formula  symmetry  theory  heat of formation [eV atom⁻¹]
Si2C2H  P-3m1  r²SCAN+rVV10  -0.22
Zn14AuHf13O42  P1  HSE06  -2.55
hexagonal CTa3  P63/mmc  r²SCAN  -0.36
cubic Ga3Na3Sb4  I-43d  r²SCAN  -0.28